## Ta₃Mo₅ in #99
r2SCAN results
resistivity at 300 K: 6.7 μΩ cm

## Nb₂CoIr₃ in #12
r2SCAN results
remark: doubtful
volume: 15.2 Å³ per atom

## BaPd₂Ge in #166
HSEsol results
remark: doubtful
mean Fermi velocity: 6.498 10⁵ m/s

## HfTa3P4 in Pm-3m
PET-OMAD-S (machine-learned potential) results
longitudinal speed of sound in a polycrystal: 4.978 km/s
transverse speed of sound in a polycrystal: 2.407 km/s
elastic Debye temperature: 318.8 K

## Ba₂In₂O₅ (barium indate) in #121
r2SCAN+D3(BJ) results
mean electron effective mass: 0.37 electron masses

## InGa₂Al₃P₆ in #115, at 1.5 GPa
EV93 results
computed smallest direct gap: 2.092 eV

## K₂YBiSeS₃ in #6
PBEsol results
bulk modulus: 42 GPa

## In7P2As4Sb in R3m
r2SCAN+D3(BJ) results
formation energy: -0.32 eV per atom

## Cu₂Al₂SeS₃ in #5
r2SCAN results
hole mass (harmonic mean over directions): 0.716 m_e
highest zone-centre vibration of the computed cell: 436.6 cm⁻¹
energy of mixing from CuAlSe2 and CuAlS2 in the I-42d structure: 5.323 meV/atom

## CdPbS₂ in #123
RPA@r2SCAN results
energy of mixing from PbS and CdS in the Fm-3m structure: 100.1 meV/atom

## PtRh2Cd in Cmmm
PBEsol+DMFT results
largest lasting moment of a d shell in the paramagnet: 0.143 μB
largest instantaneous moment of a d shell: 1.214 μB
mass enhancement of the quasiparticles: 1.197

## GeSe (germanium selenide) in #62, on the lattice of SnSe
r2SCAN+rVV10 results
highest zone-centre vibration of the computed cell: 238.3 cm⁻¹